| formula | symmetry | case | theory | remark | result | measured |
|---|---|---|---|---|---|---|
| Bi2FeO6Ru | C2/m | - | LAK | - | density of states within about 0.2 eV of the Fermi energy 0.268 states/eV per atom; spin polarisation near the Fermi level -98.36 %; maximum site-projected spin moment 4.076 μ_B | - |
| cubic perovskite calcium titanium trioxide | - | - | AM05 | - | ΔE relative to P4mm 7.15 meV/atom | - |
| AgCoCu2 | C2/m | +1% isotropic strain within the (001) plane | MACE-MPA-0 (machine-learned potential) | - | volume 13 Å3/atom | - |
| Pb2SSe | R-3m | -1.5% isotropic strain within the (0001) plane | DFT-PBE | - | lowest q = 0 optical phonon frequency ν_opt (minus sign if imaginary) 31.15 cm⁻¹ | - |
| Zn2InAl3O8 | R-3m | +2.4% shear strain between [1-100] and [0001] | PBE+D3(BJ) | - | calculated E_g^dir 2.950 eV | - |
| AlAs | F-43m | on the lattice of AlP | DFT-r2SCAN | - | static k value 10 | unstrained AlAs (F-43m): static permittivity = 9.7 |
| Mg2O3Zn | P-3m1 | - | DFT-r2SCAN | doubtful | hole conductivity effective mass (directional harmonic mean) 1.949 m0 | - |
| MoS3SeTa | P3m1 | - | DFT (LDA) | - | density of states within about 0.2 eV of the Fermi energy 0.416 states/eV per atom | - |
| bcc elemental tantalum | - | - | DFT (LDA) | - | density of states within about 0.2 eV of the Fermi energy 1.264 states/eV per atom; ⟨v_F⟩ 6.404 10⁵ m/s | - |
| B4Cr3Ga | Pmmm | - | revTPSS | - | volume 9 Å3/atom | - |
| MoS4W | Pm | -1% isotropic strain within the (001) plane | PET-OMAD-S+D3(BJ) (machine-learned potential) | - | E_strained − E_unstrained 3.258 meV/atom; mean in-plane stress (negative in compression) -3.268 GPa | - |
| spinel zinc aluminum sulfide | - | uniaxial ε_[110] = +1.6%, ε_⊥ = 0 | GLLB-SC | - | calculated E_g^dir 3.797 eV | - |
| C2N3Nb5 | R-3m | - | MACE-MPA-0 (machine-learned potential) | - | lowest q = 0 optical phonon frequency ν_opt (minus sign if imaginary) -52.89 cm⁻¹ | - |
| Ge3Si5 | Pm | - | Tersoff (force field) | - | volume 21 Å3/atom | - |
| Si2SeCTe5 | P3m1 | at 2 GPa | rev-vdW-DF2 | doubtful | density of states within about 0.2 eV of the Fermi energy 0.164 states/eV per atom | - |
| O8Ti3Zr | P2/m | - | DFT-HSE06 | - | calculated E_g^dir 3.667 eV | - |
| Br6Cs3Y | Fm-3m | at a pressure of 3 GPa | DFT-r2SCAN | doubtful | hole conductivity effective mass (directional harmonic mean) 2.258 m0 | - |
| TaS | P-6m2 | - | MS2 | - | density of states within about 0.2 eV of the Fermi energy 0.603 states/eV per atom; ⟨v_F⟩ 6.555 10⁵ m/s | - |
| Nb3O8W | Immm | uniaxial [010] strain of -0.5% | PET-OMat-S (machine-learned potential) | - | volume 12 Å3/atom | - |
| EuNaZn2 | P4/mmm | at a pressure of 1.5 GPa | WC | - | density of states within about 0.4 eV of the Fermi energy 1.042 states/eV per atom; maximum site-projected spin moment 6.740 μ_B | - |
| AlCeSn | I4_1md | -1.6% isotropic strain within the (001) plane | DFT-PBEsol | - | spin polarisation near the Fermi level 81.08 %; maximum site-projected spin moment 0.751 μ_B; E_strained − E_unstrained 4.261 meV/atom; mean in-plane stress (negative in compression) -1.802 GPa | - |
| Cd2O8SSe | Pm | - | DFT-PBE | - | cell length a 4.992 Å; b 6.611 Å; lattice parameter c 5.013 Å; density 4.659 g/cm^3; mean distance to the closest neighbouring atom 1.700 Å; β (conventional cell) 92.05 ° | - |
| HfSe8Zr3 | P-3m1 | +0.5% isotropic strain within the (0001) plane | GFN1-xTB (tight binding) | doubtful: it relaxed to a cell whose proportions differ from the given one's by over 8% | calculated E_g^dir 0.036 eV | - |
| TaS2 (tantalum disulphide) | - | 2D form, biaxially strained in plane by +2% | DFT-PBE | doubtful | E_strained − E_unstrained 8.852 meV/atom | - |
| As2Ga3N4Sb3 | Cm | - | DFT-PBE | - | density 5.807 g/cm^3; mean distance to the closest neighbouring atom 2.113 Å; cell length a 20.51 Å; b 3.661 Å; lattice parameter c 5.946 Å; β (conventional cell) 91.57 ° | - |
| Ca2CuS3 | P-6 | - | PET-OMat-S (machine-learned potential) | - | lowest q = 0 optical phonon frequency ν_opt (minus sign if imaginary) -66.40 cm⁻¹ | - |
| NbO8TaY2 | P2 | uniaxial [010] strain of -3% | SevenNet-0 (machine-learned potential) | - | volume 12 Å3/atom | - |
| Si2TiZr | Pmc2_1 | uniaxial [001] strain of -1% | DFT-r2SCAN | - | density of states within about 0.2 eV of the Fermi energy 0.266 states/eV per atom; E_strained − E_unstrained 0.964 meV/atom; uniaxial stress (tension positive) -1.839 GPa | - |
| Hf5Sr | P2/m | uniaxial [010] strain of +0.75% | DFT-r2SCAN | - | density of states within about 0.2 eV of the Fermi energy 1.142 states/eV per atom; E_strained − E_unstrained 0.421 meV/atom; uniaxial stress (tension positive) 0.872 GPa | - |
| CdZn9 | Amm2 | - | SevenNet-0 (machine-learned potential) | doubtful: it relaxed to a cell whose proportions differ from the given one's by over 8% | bulk modulus B_0 57 GPa | - |
| Li2Pd7Pt7 | C2 | +0.5% isotropic strain within the (001) plane | DFT-PBEsol | - | density of states within about 0.4 eV of the Fermi energy 1.034 states/eV per atom; E_strained − E_unstrained 0.747 meV/atom; mean in-plane stress (negative in compression) 1.869 GPa | - |
| Ba2NbO6Zr | Fm-3m | - | MACE-MPA-0 (machine-learned potential) | - | Debye characteristic temperature from elastic data 471.2 K | - |